Calculated properties

With PBEsol, we obtain for LiSc2TcAg2 [P4/mmm] an atomic volume of 17 A^3/atom. Calculations on Li₂N₃Cl [C2/m] with r²SCAN yield an atomic volume of 13 A^3/atom. Calculations on LuLa₃ [Pm3̄m] with r2SCAN+rVV10 yield an atomic volume of 34 A^3/atom. With r²SCAN, we obtain for Cr₂LaB₆ [Immm] an atomic volume of 10 A^3/atom.